amorphous Al2O3 surface with an OH density of 7.2 nm⁻², reaction MoO2Br2 → MoO2Br* + Br*, A = 1.11 nm², P = 10 Pa by transition-state theory on r²SCAN+rVV10 (remark: this method missed its lab check on sticking probabilities; includes a surface proton's move; one patch of a glass that a learned potential made; other bonds change too; the product can fall back, so it assumes a further step that takes 1 s; the slab has a lower form; with estimated vibrations) → log10 of the net rate per site in s⁻¹ at 150 °C, ignoring competing reactions -0.9, log10 of the net rate per site in s⁻¹ at 250 °C, ignoring competing reactions -0.2, log10 of the net rate per site in s⁻¹ at 350 °C, ignoring competing reactions -1.4, log10 of the net rate per site in s⁻¹ at 450 °C, ignoring competing reactions -3.2
CCHCHC(ads) → CCHCC(ads) + H(ads) on the Co(0001) surface by harmonic transition-state theory on RPBE//rev-vdW-DF2 → base-10 logarithm of the forward reaction rate constant in s⁻¹ at 200 °C -0.7, base-10 logarithm of the forward reaction rate constant in s⁻¹ at 300 °C 1.7, base-10 logarithm of the forward reaction rate constant in s⁻¹ at 400 °C 3.4, log10 of the reverse rate constant in s⁻¹ at 300 °C, per site at unit coverages 4.2
SF4 adsorbed on monolayer MoS2 (freestanding), molecularly adsorbed at 0.72 per nm² by RPBE-D3//r²SCAN+rVV10 (remark: not checked against measurements) → adsorption energy, defined as E(adsorbate/surface) − E(surface) − E(free adsorbate) -0.24 eV
bare amorphous InGaZnO4, Cl atom (bonded to Al, and to Zn of the surface) of intact adsorbed AlCl3, coverage 0.86 per nm² by HSE06 ΔSCF on r²SCAN+rVV10 geometries (remark: not checked against measurements; one small patch, and a learned potential made the glass) → ΔBE(Cl 2p3/2) vs. Cl bonded to Al in AlCl3(g) -1.83 eV
dissociation step *CCHC(C)CHC → *CCHCCHC + *C on the (10-11) facet of Ru by rev-vdW-DF2 → breaking C–C bond length in the transition state 2.19 Å, imaginary frequency of the transition state (magnitude, rigid slab) 409 cm⁻¹, Q_ads^TS (Bader, net) -1.77 e, zero-point energy contribution to the forward activation barrier -0.10 eV
second transition state in the aqueous cleavage of the Si-H bond of Si(SiH3)F2-H (a cluster model of silicon) by HF2⁻, 3 further explicit waters, etchant at 1 mol/L, associative path; at this point: Si-F forms and H transfer by ωB97M-V/SMD//B3LYP-D4 → Wiberg bond order between the central Si and the leaving H 0.81, IAO-derived charge of the silicon center 1.39 e, leaving H atom charge (IAO) -0.26 e, Wiberg bond index of the forming Si–F bond 0.19
β-silicon nitride, oxygen interstitial adjacent to a magnesium-on-silicon substitution, ground-state configuration in each charge state by r2SCAN meta-GGA (remark: not checked against measurements) → (-2/-1) double acceptor level above the valence band 1.12 eV, linear pressure coefficient of ε(-1/-2) − E_VBM -5 meV/GPa, pressure coefficient of E_C − ε(-1/-2) 19 meV/GPa
LiF(100), reaction Li* + F* + CH3OH(g) → Li vacancy + Li(OCH3)(g) + HF(g) at a top Li atom (originally bonded to 5 F), 1.18 nm² cell by ωB97M-V//r²SCAN+rVV10 (remark: r2SCAN+rVV10 missed its lab check on which materials etch) → overall reaction energy per removed atom 4.80 eV
an isolated pair of neutral C and Sb atoms, lowest electronic state found, spin-unrestricted by scalar-relativistic r²SCAN (remark: the basis may hold a barely bound electron too tightly) → ⟨S²⟩ at 0.15 Å 0.75
W (110), bare, HfCl4 adsorbed on a full inhibitor layer of butylphosphonic acid (bound by BuPO3H2 → PC4H10O3* + ½ H2; 5.4 per nm²), less one molecule per cell,, A = 1.48 nm² per cell by transition-state theory on rev-vdW-DF2//r²SCAN+rVV10 (remark: not checked against measurements; the adsorbed precursor has a lower state, perhaps behind a barrier; the reference layer relaxed to a lower form; with estimated vibrations) → log10 of the rate constant for non-dissociative desorption in s⁻¹ at 150 °C 12.7
otherwise H-covered 3C-SiC(001)-2×1, band of the Si-C stretch of CH bonded to C and Si (mixed with the motion of the slab's own bonds; 2 modes per cell) at the reacting site after the step C2H2(g) → C2H2* (at the two atoms of one dimer (bare Si and bare Si)), in-plane cell area of 1.5 nm² by r²SCAN+rVV10 (remark: the product may have lower forms; less sure, as it couples to atoms that were held) → participation of the named motion in the band 61 %
ring species cyclo[CCH2CCHCHCHCHCH] adsorbed on Si-terminated PtSi(011), axes ordered b < a < c by RPBE//rev-vdW-DF2 (remark: the same calculation in rev-vdW-DF2 missed its lab check) → formation energy relative to CH4(g) and H2(g) 10.86 eV
O vacancy with one H inside, in amorphous InGaO (cation ratio In:Ga = 2:1), charge state +1, H–Ga bond 1.57 Å, H–In bonds 2.19 and 2.32 Å, shortest H–O distance 2.40 Å by r2SCAN meta-GGA (remark: a learned potential made the glass; this method's wavenumbers just missed their lab check) → highest harmonic vibrational frequency of H 1917 cm⁻¹, net charge on H by Bader partitioning -0.45 e
added fluorine atom in amorphous Ti35Si22N43, mean across supercells, quantum tunneling not included by r²SCAN + harmonic transition-state theory (remark: not checked against measurements; the glass itself settled at a site, which makes this unsure; for H in metallic glasses such barriers are mostly above the measured ones; a learned potential made the glass; may be off by several orders of magnitude) → decimal logarithm of diffusivity D in m²·s⁻¹ at T = 25 °C -49.6, decimal logarithm of diffusivity D in m²·s⁻¹ at T = 100 °C -41.0, decimal logarithm of diffusivity D in m²·s⁻¹ at T = 400 °C -25.7
bare TiSi2(001) in the C54 phase, reaction [C4H9S]* + MoO2Cl2 → Cl* + [C4H9S]MoO2Cl at a full inhibitor layer of butanethiol (bound by BuSH → C4H9S* + H*; 5.1 per nm²), A = 1.57 nm², P = 10 Pa by transition-state theory on r²SCAN+rVV10 (remark: not checked against measurements; from a constrained structure, not a true saddle; the slab has a lower form; the true top may be higher; with estimated vibrations) → Arrhenius activation energy at 400 °C, relative to the adsorbed state 0.96 eV, log10 of the forward prefactor in s⁻¹ at 400 °C, with the adsorbed state as the initial state 10.4, log10 of the surface reaction rate constant relative to the adsorbed state, k in s⁻¹, T = 400 °C 3.2, log10 of the reaction probability at 400 °C -9.2
an extra Ga atom in amorphous InGaZnO4, charge +3, mean over cells by HSE06 on r²SCAN geometries (remark: not checked against measurements; a learned potential made the glass) → overall barrier to travel 10 Å from the most stable position 2.98 eV
amorphous SiO2 surface with an OH density of 4.1 nm⁻², reaction O-H* + RuO4 → O-RuO3(OH)* at a full inhibitor layer of methanesulfonic acid (bound by MeSO3H + OH* → CH3SO3* + H2O; 3.4 per nm²), less one molecule per cell,, A = 1.45 nm², P = 10 Pa by transition-state theory on r²SCAN+rVV10 (remark: not checked against measurements; one patch of a glass that a learned potential made; the slab has a lower form; with estimated vibrations) → log10 of the forward prefactor in s⁻¹ at 250 °C, with the adsorbed state as the initial state 11.2, log10 of the surface reaction rate constant relative to the adsorbed state, k in s⁻¹, T = 250 °C -1.5
zinc-blende boron phosphide (F-43m), indium-on-boron substitution by DD-RSH-CAM (remark: this charge state isn't settled) → d_NN(In–P) at q = +1 2.28 Å, In off-site displacement, q = +1 0.07 Å
the reaction MoO(NH)* → MoON* + H* on Mo/N-terminated β-Mo2N(001) by rev-vdW-DF2 (remark: this method missed its lab check) → E_a from the adsorbed reactant 1.61 eV
wurtzite CoO(0001) with 5.7 bridging OH per nm² (a model of native cobalt oxide), reaction Ru(tmm)(CO)3 → C7H5O3Ru* + H* (by C-H scission, and then H2O leaves to the gas; Ru(tmm)(CO)3 = tricarbonyl(trimethylenemethane)ruthenium) at a full inhibitor layer of acetic acid (bound by AcOH + OH* → C2H3O2* + H2O; 5.7 per nm²), less one molecule per cell,, A = 1.40 nm² per cell by r²SCAN+rVV10 (remark: not checked against measurements; from a constrained structure, not a true saddle; the highest top is that of the by-product's leaving; the true top may be higher) → ΔE_TS (vs. separated reactants) 1.30 eV, E_a from the adsorbed state 2.02 eV, energy of an earlier top, at which the bonds change (relative to the separated reactants) 0.40 eV
the (22-43) twin boundary in WC-type TaN by r2SCAN meta-GGA → shortest nitrogen-nitrogen distance 2.71 Å, minimum N-Ta internuclear distance 2.03 Å, shortest tantalum-tantalum distance 2.67 Å
gaseous CuCl(NCMe), name: (acetonitrile)chlorocopper by binary-encounter-Bethe (BEB) theory on Hartree-Fock orbitals with an ωB97M-V threshold (remark: not checked against measurements; its ionization threshold is unsure; Hartree-Fock's electronic state may differ from DFT's) → total electron-impact ionization cross section at 70 eV 11.9 Å², total electron-impact ionization cross section at 100 eV 12.0 Å², total electron-impact ionization cross section at 200 eV 10.3 Å², total electron-impact ionization cross section at 500 eV 6.62 Å², total electron-impact ionization cross section at 1000 eV 4.19 Å²
aqueous cleavage of the Si-O bond of Si(OSi(OH)3)F2-OSi(OH)3 (a cluster model of SiO2) by F⁻, 3 additional explicit water molecules, 1 M etchant, associative mechanism by PBE0-D3(BJ)/SMD//B3LYP-D4 (remark: this method missed its lab check) → overall free-energy barrier ΔG‡ (25 °C, largest climb from the reactants or any earlier minimum) 54.6 kJ mol⁻¹, log10 of the per-bond transition state theory rate in s⁻¹ at 25 °C in 1 M etchant 3.2
tungsten(VI) oxide (P2_1/c), chlorine interstitial by r2SCAN meta-GGA → Bader charge of the Cl atom in charge state +3 1.16 e, Bader charge of the Cl atom in charge state +1 0.30 e, Bader charge of the Cl atom in charge state -1 -0.50 e
reaction MoCp(CO)2* → MoCp(CO)* + CO* on Mo(110) by optB88-vdW//rev-vdW-DF2 (remark: the same calculation in rev-vdW-DF2 missed its lab check) → E_a from the adsorbed reactant 0.90 eV
F on O's site in amorphous In-Ga-Zn oxide (In:Ga:Zn = 3:1:2), at an O site originally bonded to In at 2.10 Å, In at 2.18 Å, In at 2.21 Å, In at 2.27 Å, Fermi level at the conduction band minimum, against ½F2 and ½O2 by r2SCAN meta-GGA (remark: a learned potential made the glass; not checked against measurements; one site in one model; in a larger cell the conduction band may take its electrons; includes a lasting rearrangement of the glass) → formation energy in charge state -1 1.50 eV
interstitial H near the a-Al2O3/a-In3GaZn2O8 interface, host a-Al2O3, depth from interface 1: 5.8 Å, bonded neighbors: 1 O at q = +1, 2 Al at q = -1 by HSE06 hybrid DFT (remark: one site in one model; its depth differs with its charge; this method missed its lab check) → Hubbard U of the defect level, U_eff, with q = 0 as the middle charge state -3.34 eV
the gas-phase reaction SiH2(NEt2)2 + H2O → SiH2(NEt2)(OH) + HNEt2 by ωB97M-V//PBE0-D3(BJ) (remark: not checked against measurements) → molar enthalpy of reaction, Δ_rH_m, at 298 K -39.8 kJ mol⁻¹, reaction Gibbs energy, Δ_rG, at T = 298 K and p = 1 bar -50 kJ mol⁻¹, reaction Gibbs energy, Δ_rG, at T = 500 K and p = 1 bar -59 kJ mol⁻¹, reaction Gibbs energy, Δ_rG, at T = 700 K and p = 1 bar -68 kJ mol⁻¹
Cl on the W site at the (103)[010] symmetric tilt grain boundary in C11b WSi2, W substitutional site, 0.2 Å off the boundary plane, 1 solute/1.00 nm² by r2SCAN meta-GGA (remark: not checked against measurements) → energy change on moving the solute from a substitutional site in bulk WSi2 to the segregation site -0.36 eV
gas-phase reaction CH3F → CH3 + F by ωB97M(2)//PBE0-D3(BJ) → BDE_298 459.5 kJ mol⁻¹
monoclinic HfO2 (-111), hydroxylated to 2.3 terminal and 2.3 bridging OH per nm², with 1.5 HCl adsorbed per nm², removal of one surface atom as H2O(g), surface area of 1.31 nm² per cell by HSE06//r²SCAN+rVV10 (remark: not checked against measurements; an upper bound) → removal energy of the most easily removed site found, with surface species providing any ligands 1.11 eV
cleavage of chlorine from surface-bound SiCl3I, with SiCl2I and Cl both staying adsorbed, on NiSi2(111) terminated by silicon by harmonic transition-state theory on rev-vdW-DF2 (remark: this method missed its lab check on barriers) → base-10 logarithm of the forward reaction rate constant in s⁻¹ at 200 °C 3.9, base-10 logarithm of the forward reaction rate constant in s⁻¹ at 300 °C 5.6, base-10 logarithm of the forward reaction rate constant in s⁻¹ at 400 °C 6.8, log10 of the reverse rate constant in s⁻¹ at 300 °C, per site at unit coverages -4.3, log10 of the fraction of gas-phase collisions with the surface that lead to reaction at 300 °C -7.2